Calculated properties

Crystal	Symmetry	Theory	Computed lowest direct bandgap including spin-orbit interaction [eV]
KTl₂AsI₆	R3	r²SCAN+rVV10	2.24